First-principles data

Q: What does r2SCANh+SOC give for cubic antiperovskite Ba$_{3}$SnO?
A: The calculated band gap is 0.55 eV.

Q: What does r2SCAN+D3(BJ) give for ReW$_{3}$S$_{4}$Te$_{4}$ (space group Pm)?
A: The density of states within about 0.4 eV of the Fermi level is 0.224 states/eV per atom.

Task: estimate the DD-r2SCANH result for NaSO$_{4}$ (space group P-1).
Answer: calculated band gap 10.06 eV

Task: estimate the evGW0@r2SCAN result for CdAuF$_{5}$ (space group P-1) (under biaxial strain of -2.25% in the (001) plane).
Answer: calculated smallest direct gap 6.912 eV

Q: What does DFT-LDA give for BaLa$_{2}$Se$_{3}$ (space group P-3m1)?
A: The density of states within about 0.2 eV of the Fermi level is 0.459 states/eV per atom.

Q: What does GGA-PBEsol give for ordered Ta$_{0.5}$Nb$_{2.5}$Ir (space group P-4m2)?
A: The volume is 16.7 Å³/atom.

Task: estimate the HSE result for ordered LaCuZn$_{0.5}$Cd$_{0.5}$ (space group P-3m1).
Answer: density of states within about 0.4 eV of the Fermi level 0.663 states/eV per atom

Task: estimate the GFN1-xTB (tight binding) result for B$_{4}$P$_{3}$As (space group P3m1) (remark: without LO-TO splitting).
Answer: highest zone-center phonon frequency 773 cm-1

Q: What does r²SCAN give for NbPbAs (space group P4/nmm)?
A: The volume is 21.4 Å³/atom.

Task: estimate the OFR2 result for Cs$_{4}$PtO$_{4}$ (space group C2/m) (+3% biaxial strain parallel to (001), zero out-of-plane strain).
Answer: density of states within about 0.2 eV of the Fermi level 1.417 states/eV per atom

Q: What does GGA-PBEsol give for TiCoGeSi (space group Pmn2$_{1}$)?
A: The volume is 13.3 Å³/atom.

Task: estimate the PBEsol+SOC result for Co$_{2}$AgCu$_{2}$In (space group P-6m2).
Answer: net magnetic moment 0.46 μB/atom